Simulation summary

gaseous ScCl2(NHMe)⁺, doublet, cation of: dichloro(methylamido)scandium by ωB97X-D3(BJ) → Sc-Cl distance (center to ligand) 2.217 Å, Sc-N distance 2.202 Å, Cl-Sc-Cl angle 124 degrees, smallest Cl-Sc-N angle 106 degrees, largest Cl-Sc-N angle 107 degrees
Mg and Ti co-doped wurtzite Al$_{0.67}$Sc$_{0.33}$N (2.08% and 2.08% of cation sites, respectively), stress-free, one quasi-random Al30Sc16TiMgN48 cell, single domain by r2SCAN+rVV10 → clamped-ion piezoelectric constant e33 -0.52 C/m², internal-strain part of the piezoelectric constant e33 3.16 C/m², clamped-ion elastic constant C33 356 GPa
Na and In co-doped wurtzite ZnO (8.33% and 8.33% of cation sites, respectively), stress-free, one quasi-random Zn40Na4In4O48 cell by LDA (remark: not checked against measurements; the gap is narrow, which makes responses unsure) → longitudinal sound speed along c at open circuit 6.02 km/s
amorphous In-Zn oxide (In:Zn = 1:3), O atom (bonded to 1 In and 2 Zn; 2.90 Å from the defect) at an O vacancy holding one H (charge +1; as H on metal; the missing O was bonded to 1 In and 3 Zn; nearest metals Zn at 2.0 Å, Zn at 2.0 Å, In at 2.4 Å, Zn at 2.4 Å and Zn at 3.2 Å) by r2SCAN (remark: not checked against measurements; a learned potential made the glass; without the cell's charged background, about 0.2 eV higher per unit of positive charge; with the core hole its sign may differ) → initial-state O 1s binding-energy shift (relative to its element's mean in the defect-free film) -0.52 eV, initial-state O 1s binding-energy shift (relative to the same atom without the defect) -0.02 eV
polar orthorhombic (Pca21) ZrO2 with Y on 18.8% of the cation sites and compensating vacancies on 4.69% of the O sites, stress-free, one quasi-random Zr26Y6O61 cell by r2SCAN+rVV10 (remark: the polar phase is strongly distorted; a more distorted form of the stress-free polar phase is lower) → mean static permittivity (at fixed strain) 29.0, mean optical permittivity 4.79, static permittivity along the long axis a (at fixed strain) 23.0, static permittivity along b (at fixed strain) 26.5, static permittivity along the polar axis c (at fixed strain) 37.6
F-43m GaAs containing 3.4×10²⁰ cm⁻³ of C_As defects (1.56% of As sites), periodic array of neutral dopants, at the undoped r2SCAN lattice, no spin-orbit coupling by r2SCAN (remark: the same calculation in HSE06 missed its lab check) → computed change in the band gap (undoped host with as many holes in jellium) 0.003 eV, rise of the absorption edge (undoped host with as many holes in jellium) 0.287 eV, optical effective mass (undoped host with as many holes in jellium) 0.397 m_e, unscreened plasma energy (undoped host with as many holes in jellium) 1.09 eV
clean NiO(100), reaction Ni(acac)* + Hacac(g) → Ni(acac)2* + H* (on O) at a top Ni atom (originally bonded to 5 O), 1.38 nm² cell by RPBE//r2SCAN+rVV10 (remark: not checked against measurements; crowded by its periodic images) → reaction energy of the ligand's uptake 0.52 eV
a-SiO$_2$ with an OH site density of 4.1 sites/nm², reaction [C7H17NO2Si]H* + HfCl4 → [C7H17NO2Si]HfCl3* + HCl at a full inhibitor layer of (3-aminopropyl)triethoxysilane (bound by APTES + H* → SiC7H18NO2* + C2H6O; 1.4 per nm²), 1.45 nm² cell, gas at 10 Pa by transition-state theory on HSE06-D3(BJ)//r2SCAN+rVV10 (remark: not checked against measurements; from a constrained structure, not a true saddle; one patch of a glass that a learned potential made; the products lie above the transition state; the slab has a lower form; with estimated vibrations) → log10 of the net rate per site in s⁻¹, ignoring competing reactions (150 °C) -3.6, log10 of the net rate per site in s⁻¹, ignoring competing reactions (250 °C) -2.8, log10 of the net rate per site in s⁻¹, ignoring competing reactions (350 °C) -2.4